| compound | space group | case | method | remark | result |
|---|---|---|---|---|---|
| SiC | P63mc | recoiling Si atom, 4H polytype, on one of the polytype's inequivalent sites, bonded to 4 C, 192-atom cell at 0 K, kicked about 3° off [000-1], 68° from pointing at a bonded neighbour, on a line that passes 0.2 Å from the C atom 3.1 Å ahead, one trajectory after a recoil of 42.8 eV | r²SCAN molecular dynamics | - | time at which the potential energy reaches its maximum 41.3 fs; distance between the recoiling atom and its original site at the time of maximum PE 1.69 angstrom; minimum C–C pair separation r_min attained in the simulation box 1.39 angstrom; minimum C–Si distance reached in the cell 1.22 angstrom; minimum Si–Si pair separation r_min attained in the simulation box 1.88 angstrom |
| monolayer MoS2 with 2.9 Cl per nm² added | - | recoil ejection of MoCl3 from the surface, MoCl3 launched as a whole along the outward normal, its Mo having 2 bonds to surface S and lying 2.06 Å below the outermost atom, 1.40 nm² surface cell, T = 0 K | r²SCAN molecular dynamics | not checked against measurements; the threshold for a recoil of one of its atoms alone could be quite different | recoil ejection threshold for Mo leaving as MoCl3S 1.51 eV |
| amorphous Ga-Zn oxide (Ga:Zn = 1:2) | - | O atom (bonded to 1 Ga and 3 Zn; 2.60 Å from the defect) at an O vacancy holding one H (charge -1; as H on metal; the missing O was bonded to 4 Zn; nearest metals Zn at 1.8 Å, Zn at 1.8 Å, Zn at 2.0 Å, Zn at 2.2 Å and Ga at 3.1 Å) | r²SCAN | not checked against measurements; a learned potential made the glass; it may ionize in a larger cell; metals trap two of the electrons, and in HSE06 such forms are almost never as stable as charge +1; without the cell's charged background, about 0.2 eV higher per unit of positive charge; with the core hole its sign may differ | initial-state O 1s core-level binding energy shift relative to the O average in the defect-free film 0.16 eV; ΔE_B(O 1s, initial state) with respect to the same site in the defect-free cell -0.33 eV |
| amorphous In-Ga-O with In:Ga = 2:1 | - | O atom (bonded to 2 In and 1 Ga; 3.45 Å from the defect) at two interstitial H from a split H2 (charge 0; as one H on metal and a hydroxyl; the metals nearest to either H are In at 1.7 Å, Ga at 2.5 Å, In at 2.7 Å, In at 2.8 Å and In at 3.0 Å) | r²SCAN | not checked against measurements; a learned potential made the glass; with the core hole its sign may differ | initial-state O 1s core-level binding energy shift relative to the O average in the defect-free film -0.39 eV; ΔE_B(O 1s, initial state) with respect to the same site in the defect-free cell 0.09 eV |
| IrSi | Pnma | Br trapped at a vacancy of Ir, Br next to 6 Si and 1 Ir, including the vacancy's formation, Br taken from Br2 gas, removed Ir referred to the pure element | r²SCAN | not checked against measurements | E_sol (no ZPE) 4.26 eV; ZPE-corrected solution energy 4.29 eV |
| c-Ge (Fd-3m) at a substitutional Cd doping level of 3.4×10²⁰ cm⁻³ (atomic fraction 0.781%) | - | periodic dopants in the neutral charge state, undoped r2SCAN lattice vectors, spin-orbit effects omitted, bottom of the conduction band taken at L | TASK on r²SCAN geometries | the same calculation in HSE06 missed its lab check | Burstein–Moss shift ΔE_BM (undoped host, rigid bands, same hole concentration) 0.671 eV; optical effective mass of the undoped host at the same hole concentration in the rigid-band approximation 0.267 mₑ; unscreened plasma frequency ħω_p (rigid-band model of the undoped host, same hole density) 1.88 eV |
| hydroxyl-terminated cubic bixbyite Y2O3(111) carrying 3.1 bridging OH groups per nm², after 2.1 OH groups per nm² were each replaced by one Br | - | surface area of 1.94 nm² per cell | r²SCAN+rVV10 | - | valence band maximum of the slab's upper half relative to vacuum -6.53 eV; LUMO energy of the top half of the slab with respect to the vacuum level -2.03 eV |
| cleavage of the Hf–O bond by aqueous HF2⁻ in the HfF3-OHf(OH)3 cluster model of HfO2 | - | 1 M etchant, 3 more waters treated explicitly, bond from the metal to the incoming group forms first | B3LYP-D4/C-PCM | this method missed its lab check; the metal has fewer neighbors than in many solids, so may react far more easily than its film; the metal may hold too few waters; ωB97M-V's barriers on metals are below measured ones; forms with a further bridge, which can be much lower, were left out | Gibbs free energy at 25 °C of the upper point relative to the lower point (points taken from the ωB97M-V barrier) 65.8 kJ mol⁻¹ |
| short-circuited TaC(111)/Pca2_1-ZrO2(001)/TaC(111) heterostructure with each electrode terminated by its C plane | - | 8-cation-layer film, NaCl-type TaC coherently strained to it, single domain, atomically abrupt interfaces, cubic fluorite as the polarization reference | PBEsol on r²SCAN+rVV10 geometries | not checked against measurements; an electrode reconstructed | out-of-plane internal field E_int in the film (positive if parallel to the polarization) 2.0 MV/cm |
| Ga vacancy near the interface of coherently strained Al0.25Ga0.75N on GaN(0001) | - | d = 6.2 Å from interface 1 into GaN, (0001) Ga-face of GaN abutting Al0.25Ga0.75N, NN: 4 N | HSE | one site in one model; a metastable level; a broken-symmetry spin state; this method missed its lab check | E_T,vert(+1→0) − E_V(GaN) 1.07 eV; ionic relaxation energy in charge state 0 after a vertical transition from charge state +1 0.35 eV; E_T,vert(0→+1) − E_V(GaN) 0.32 eV; ionic relaxation energy in charge state +1 after a vertical transition from charge state 0 0.40 eV; mass-weighted distortion ΔQ (+1/0) 1.7 amu^½ Å |
| the gas-phase oxidative addition PtCl2(CO)2 + SiHCl3 → PtH(SiCl3)Cl2(CO)2 | - | - | PBE0-D3(BJ)//ωB97X-D3(BJ) | the same calculation in ωB97M-V missed its lab check on transition metals' reaction enthalpies | reaction enthalpy ΔH_r (298 K) 32.6 kJ mol⁻¹ |
| surface reaction cyclo[CH2CH2CH2CH2CH](ads) → cyclo[CH2CH2CH2CHCH](ads) + H(ads) on HfN(100) with mixed Hf/N termination | - | - | harmonic transition-state theory on RPBE//rev-vdW-DF2 | - | decadic logarithm of the forward rate coefficient in s⁻¹ at 200 °C 2.4; decadic logarithm of the forward rate coefficient in s⁻¹ at 300 °C 4.3; decadic logarithm of the forward rate coefficient in s⁻¹ at 400 °C 5.6; log10 of the reverse rate constant in s⁻¹ at 300 °C, per site at unit coverages 5.6 |
| near-interface V_Ga at SiO2/GaN(1-100) | - | 1.5 Å inside the GaN layer from interface no. 2, 4-fold N coordination | HSE | one site in one model; this method missed its lab check | isotropic 14N hyperfine splitting constant of the atom bearing the most spin density, in the 0 charge state 11.5 MHz |
| near-interface Si vacancy, Hf0.5Zr0.5O2/SiO2 on (001) Si | - | in Si, 7.2 Å from interface 1 (upper Si(001) face in contact with SiO2), site coordinated by 4 Si | HSE | one site in one model | net spin polarization N↑ − N↓ in charge state +2 0.00 μB; shortest Si-Si distance across the vacancy in charge state +2 3.71 angstrom |
| Al(dmap)Cl adsorbed on Al-terminated NiAl(100) | - | dmap: 1-dimethylamino-2-propoxide | optB88-vdW//rev-vdW-DF2 | the same calculation in rev-vdW-DF2 missed its lab check | formation energy relative to Al(s), CH4(g), H2O(g), NH3(g), HCl(g) and H2(g) -0.60 eV |
| interstitial hydrogen in amorphous indium gallium zinc oxide (In:Ga:Zn = 1:3:6) | - | mean across samples | HISS + transition-state theory with r²SCAN prefactors | a learned potential made the glass; the activation energy is too high, to judge by measurements | log D (base 10, D in cm²/s) for the +1 charge state at 100 °C -17.9 |
| loss of one F atom from adsorbed IrF3 to the Ir(100) surface, leaving IrF2* and F* | - | - | harmonic transition-state theory on RPBE//rev-vdW-DF2 | further bonds break past the saddle | decadic logarithm of the forward rate coefficient in s⁻¹ at 200 °C 10.0; decadic logarithm of the forward rate coefficient in s⁻¹ at 300 °C 10.6; decadic logarithm of the forward rate coefficient in s⁻¹ at 400 °C 11.1; log10 of the reverse rate constant in s⁻¹ at 300 °C, per site at unit coverages 4.3 |
| Si22C22O33H66 supercell representing low-k OSG (SiCOH) with one terminal methyl per Si | - | reaction Si-O + CH3OH → Si-OCH3 + H-O of one molecule with one Si-O bond, a single 1.63 Å bond, picked for its low TS energy, between the attacked Si (bound to 3 O, 1 C) and the leaving O (bound to 2 Si, bond angle 132°) | rev-vdW-DF2 on r²SCAN+rVV10 geometries | barely checked against measurements; the glass is a bond-switching model; probably about 0.2 eV too low, to judge by coupled cluster on molecules; the highest of 2 saddles | energy of the transition state with respect to the separated reactants (free molecule and glass) 0.94 eV; energy barrier relative to the most stable pre-reaction complex at the bond 1.40 eV |
| rearranged form of bare β-Ga2O3(010), then modified (O replaced by 2 F: 0.7 per nm²) | - | recoil ejection of GaF from the surface, outward-normal kick to the whole GaF group incl. shared ligands, 3 Ga-O and 1 F-Ga bonds to the surface, Ga 0.53 Å below the highest atom, 1.37 nm² cell, 0 K, one trajectory, 16.23 eV recoil | r²SCAN molecular dynamics | - | potential energy change ΔV at 87.95 fs along the trajectory 9.91 eV; potential energy change ΔV at 106.66 fs along the trajectory 9.95 eV; potential energy change ΔV at 123.94 fs along the trajectory 9.68 eV |
| TiC/Ga0.67Sc0.33N/TiC stack in short circuit ((0001)-oriented wurtzite film, Ti-terminated (111) electrodes) | - | 8 cation planes thick, ordered alloy with zigzag chains of the rarer cation, rock-salt TiC strained to fit the film, single domain, at the interface that the polarization points away from | r²SCAN+rVV10 | not checked against measurements; the electrode is strained by up to 6.3%; an interface reacted | areal density of N(film)–Ti(electrode) contacts 31.7 per nm²; shortest contact distance between film N and electrode Ti atoms 2.03 angstrom; mean interfacial bond length between film N and electrode Ti 2.11 angstrom; areal density of Ga(film)–Ti(electrode) contacts 14.1 per nm²; shortest contact distance between film Ga and electrode Ti atoms 2.53 angstrom; mean interfacial bond length between film Ga and electrode Ti 2.82 angstrom |
| H loss from CoH(PF3)4* to give Co(PF3)4* and H* on the Si-terminated (111) facet of CoSi2 already carrying 16.1 Si adatoms per nm² | - | in-plane cell area 1.49 nm² | RPBE//rev-vdW-DF2 | no saddle, and the path may rise further | highest energy on the proposed pathway, relative to the vapor-phase reactant 0.82 eV |
| amorphous In-Ga oxide (In:Ga = 1:2) | - | O atom (bonded to 1 In and 2 Ga; 3.13 Å from the defect) at an O vacancy (charge +2; the missing O was bonded to 3 In and 1 Ga; nearest metals Ga at 2.3 Å, In at 2.3 Å, In at 2.4 Å, In at 2.7 Å and Ga at 2.9 Å) | r²SCAN | not checked against measurements; a learned potential made the glass; without the cell's charged background, about 0.2 eV higher per unit of positive charge; with the core hole its sign may differ | initial-state O 1s core-level binding energy shift relative to the O average in the defect-free film -0.26 eV; ΔE_B(O 1s, initial state) with respect to the same site in the defect-free cell -0.04 eV |
| non-crystalline In–Ga–Zn oxide with [In]:[Ga]:[Zn] = 2:3:1 | - | Ga atom (bonded to 5 O at 1.86 to 2.33 Å), sample 4, generated by quenching, no defect introduced | HSE06 on r²SCAN geometries | such values missed their lab check; a learned potential made the glass | ⁷¹Ga quadrupole coupling constant (C_Q) -9.7 MHz |
| amorphous In-Ga-O with In:Ga = 1:5 | - | Ga atom (with a share of the trapped electrons; neighbours O at 1.95, 1.97 and 2.00 Å; H at 1.77 Å; nearest metal Ga at 2.52 Å; 1.34 Å from the defect) at an O vacancy holding one H (charge -1; as H on metal; the missing O was bonded to 1 In and 2 Ga; nearest metals Ga at 1.3 Å, Ga at 2.0 Å, In at 2.2 Å, Ga at 3.5 Å and Ga at 3.6 Å) | HSE06 on r²SCAN geometries | such values missed their lab check; a learned potential made the glass; metals trap two of the electrons, and in HSE06 such forms are almost never as stable as charge +1 | ⁷¹Ga quadrupole coupling constant (C_Q) 18.1 MHz; EFG tensor asymmetry 0.81 |